Calculated properties

formula & space group & functional & result \\
\hline
Zn$_{9}$Ni$_{2}$Sc$_{3}$ & Immm & r2SCAN & resistivity at 300 K of a square wire 8 nm wide in r2SCAN, with any correction for spin-orbit coupling 40.9 μΩ cm; Drude lifetime of the electrons at 300 K in r2SCAN, with any correction for spin-orbit coupling 7.6 fs; phonon-limited resistivity at 77 K by Ziman's formula in r2SCAN, with any correction for spin-orbit coupling 6.63 μΩ cm; plasma energy in r2SCAN, with any correction for spin-orbit coupling 4.14 eV; rise of the phonon-limited resistivity with temperature at 300 K in r2SCAN, with any correction for spin-orbit coupling 0.355 % per K; ratio of the highest to the lowest resistivity by direction in r2SCAN, with any correction for spin-orbit coupling 1.38 \\
DyAl$_2$Si$_2$ & P$\bar{3}$m1, #164 & r2SCAN & resistivity at 300 K of a square wire 8 nm wide in r2SCAN, with any correction for spin-orbit coupling 20.3 μΩ cm; Drude lifetime of the electrons at 300 K in r2SCAN, with any correction for spin-orbit coupling 14.3 fs; phonon-limited resistivity at 77 K by Ziman's formula in r2SCAN, with any correction for spin-orbit coupling 2.06 μΩ cm; plasma energy in r2SCAN, with any correction for spin-orbit coupling 4.78 eV; rise of the phonon-limited resistivity with temperature at 300 K 0.387 % per K; ratio of the highest to the lowest resistivity by direction in r2SCAN, with any correction for spin-orbit coupling 10.64 \\